r2SCAN meta-GGA predicts that Zr6Nb2O17 in C2 has an E(VB) − E(VB−1) of 0.09 eV.

r2SCAN meta-GGA gives BaCuMgF7 in P21/c a largest magnetic moment from the spin density integrated over an atomic sphere of 1.22 μB and an altermagnetic stabilisation energy, min E_other − min E_AM of -1.0 meV per magnetic atom.

HSE06 hybrid DFT gives NaCm₂F₈ in C2/m a calculated bandgap E_g for a single spin orientation of 7.60 eV.

r2SCAN meta-GGA gives K3HgZn2F9 in P-3m1 an electric field gradient V_zz at Zn of 0.33 ×10²¹ V/m², an EFG asymmetry parameter η at the Zn site of 0.00, an unsigned quadrupole coupling constant (QCC) of Zn of 0.984 MHz and a highest Zn NQR frequency of 0.295 MHz.

r²SCAN+rVV10 gives Sr₃CaSe₄ in Cmmm an E(VB) − E(VB−1) of 0.00 eV.

r2SCAN meta-GGA gives ScAlB₃ in Cmcm a perceptual lightness L* of 70, a redness (a*) of 4, a b* value of 2 and a CIELAB chroma C* of 4.

HSE06 hybrid DFT predicts that PbZrO₃ (lead zirconate) in P4mm has a calculated electronic band gap of 3.18 eV.

r²SCAN+U+rVV10 gives VOBr₂ (vanadium oxydibromide) in Immm a hydrostatic pressure coefficient of the energy gap of -20.5 meV/GPa, a calculated band gap volume deformation potential of 0.54 eV, a calculated derivative of the smallest direct gap with respect to ln V of -0.99 eV, a logarithmic volume derivative of the magnetic moment of 0.31 and a bulk modulus under hydrostatic loading of 26.5 GPa.

r2SCAN meta-GGA gives Pd₁₄AgSb in P4/mmm a ρ × λ (worst axis) of 11.6 ×10⁻¹⁶ Ω m².

r²SCAN+rVV10 predicts that SrLaAgTe₃ in P2₁/m has a calculated electronic band gap of 0.98 eV.

r²SCAN+rVV10 gives In₂Sn₂Bi in I4/mmm a number of electrons in occupied 5s states per In atom of 1.5, a centroid of the occupied In 5s PDOS (E_F = 0) of -4.31 eV, a number of electrons in occupied 5p states per In atom of 1.6, a number of electrons in occupied 5s states per Sn atom of 1.6, a centroid of the occupied Sn 5s PDOS (E_F = 0) of -6.52 eV and a number of electrons in occupied 5p states per Sn atom of 2.3.

r²SCAN+rVV10 gives Rb₃LaBi₂Te₆ in C2/m a formation energy per atom of -1.06 eV/atom.

r2SCAN meta-GGA predicts that Sc₂Hf₂Rh₃ in R3̄m (remark: metallic, and in good metals electrons carry most of the heat) has a ratio of bulk to shear moduli (K/G) of 2.27, a longitudinal sound velocity of 4.71 km/s, a transverse elastic wave velocity v_t of 2.48 km/s, an average elastic wave velocity v_m of 2.77 km/s, a Debye temperature of 310 K and a minimum lattice thermal conductivity κ_min of 0.76 W/mK.

r2SCAN meta-GGA gives Au₂Al in Pnma a 400–700 nm absorption cross section per volume of a sphere in water in the small-particle limit of 11 μm²/μm³ and a 700–1350 nm absorption cross section per volume of a sphere in water in the small-particle limit of 2.8 μm²/μm³.

r2SCAN meta-GGA gives BiRhTiO₆ in P312 a density of electronic states at ε_F of 0.28 per eV per atom.

r2SCAN meta-GGA predicts that CaTa₄O₈ in Cm has an avg. Bader vol. (Ca) of 11.4 Å³, an avg. Bader vol. (Ta) of 12.1 Å³ and an avg. Bader vol. (O) of 12.3 Å³.